We ran DD-PBE0 on HSE06 geometries on Al on Sn's site next to In on Sn's site in rutile SnO2 [P42/mnm] (charge -1, spin 1/2, about Cs symmetry, nucleus: Sn with 6 O at 2.01 to 2.18 Å, 2.18 Å from the atom with the most spin) (remark: the isotropic part lacks core polarization) and found that its a_iso(¹¹⁹Sn) is 130 MHz and its A_dip(¹¹⁹Sn) (A∥ = A_iso + 2A_dip) is 6.90 MHz.